DFT results

compound & space group & case & method & result \\
\hline
orthorhombic CoPt$_{3}$O$_{6}$ & Cmmm & transition: Néel & HSE06 fit to orders & T_N^MF (HSE06, energy mapping) 6 K; Curie–Weiss temperature Θ$_{CW}$ from a spin-model fit to HSE06 energies of magnetic orders -3 K; magnon bandwidth from HSE06 energy mapping 1 meV; magnon velocity from HSE06 energy mapping 0.6 km s⁻¹ \\
rhombohedral Sr$_{2}$CuGa & R3m & - & anisotropic Eliashberg theory in r²SCAN & r2SCAN superconducting critical temperature from the anisotropic Eliashberg equations with any spin–orbit coupling (SOC) correction applied 0.1 K \\
monoclinic Ag$_{2}$ZnSiO$_{4}$ & Pc & - & HSE06, on the structure from r²SCANh & optical dielectric constant ε$_{∞}$ calculated with HSE06 3.61 \\
orthorhombic La$_{3}$RuAg & Pnma & - & r2SCAN & relative width of the superconducting gap distribution on the Fermi surface in r2SCAN, with any spin-orbit coupling correction 24 %; defect-free London length λ$_{L}$ calculated with r2SCAN, including the spin-orbit correction if any 120 nm; r2SCAN superconducting coherence length in the clean limit, including any spin-orbit correction 74 nm; product λ⟨ω²⟩ of EPC constant and mean square phonon frequency in r2SCAN, with any SOC correction 54 meV²; logarithmic average phonon frequency ω$_{log}$ 6.4 meV \\